Calculated properties

We ran LDA on TaWS2Se2 [P3m1] (+1.5% biaxial strain in the (0001) plane) and found that its DOS near E$_{F}$ (about ±0.4 eV) is 0.348 states/eV per atom.